compound, symmetry, case, functional, remark, result
NbN (niobium mononitride), No. 187, "dissolved Al, chemical potentials bounded by the elemental phases or spontaneous vacancy formation, competing compounds not considered", RPBE on r2SCAN geometries, the same calculation in r2SCAN missed its lab check, "equilibrium activation energy of diffusion by Nb vacancies, from its most stable site (Nb-rich) 5.13 eV; equilibrium activation energy of diffusion by Nb vacancies, from its most stable site (N-rich) 3.22 eV"
Nb2N (niobium subnitride), No. 162, "dissolved Ni, chemical potentials bounded by the elemental phases or spontaneous vacancy formation, competing compounds not considered", PBEsol on r2SCAN geometries, the same calculation in r2SCAN missed its lab check, "equilibrium activation energy of diffusion by Nb vacancies, from its most stable site (Nb-rich) 5.77 eV; equilibrium activation energy of diffusion by Nb vacancies, from its most stable site (N-rich) 4.14 eV"
NbC (niobium(IV) carbide), No. 225, "dissolved Cu, chemical potentials bounded by the elemental phases or spontaneous vacancy formation, competing compounds not considered", r2SCAN, this method missed its lab check; this route is in doubt, "equilibrium activation energy of diffusion by Nb vacancies, from its most stable site (Nb-rich) 7.40 eV; equilibrium activation energy of diffusion by C vacancies, from its most stable site (Nb-rich) 2.69 eV; equilibrium activation energy of diffusion by Nb vacancies, from its most stable site (C-rich) 7.21 eV; equilibrium activation energy of diffusion by C vacancies, from its most stable site (C-rich) 2.75 eV"